According to DFT (r2SCAN), Mg₂Rh₂Zn (100) (P4/mbm, tetragonal) (slab thickness = 12.9 Å) has a theoretical band gap E_g of 0.0 eV.